DFT results

## uncovered (0001) face of ruthenium, Br atom (bonded to Si) of intact adsorbed SiBr4, coverage 0.99 × 10¹⁴ cm⁻²
r2SCAN on r2SCAN+rVV10 geometries results
remark: at best metastable, as a reacted form is lower; a charge-transfer final state, so the main line may lie higher
Bader charge of Br with the core hole (hole charge included): -0.05 e
increase in the adsorbate's Bader electron population with the core hole (an overestimate of the charge transfer): 0.97